r2SCAN+rVV10 gives the reaction Si-CH3 + H2O → Si-OH + CH4 of one molecule with one Si-CH3 bond in hydrogenated amorphous silicon carbonitride (SiCN:H) with 39% H (modelled as Si36N22C28H54) (at one 1.87 Å bond picked as typical, with the attacked Si bonded to 1 H and 3 C, and the leaving C to 3 H and 1 Si at angles of 105°, 113° and 114° to the bond, at the transition state) (remark: the glass is a bond-switching model) an imaginary wavenumber with the rest of the glass held still of 1144 cm-1, a distance from the attacked Si to the leaving C of 2.20 Å, a distance from the attacked Si to the molecule's O of 1.98 Å, a distance from the molecule's O to the transferred H of 1.19 Å and a distance from the leaving C to the transferred H of 1.39 Å.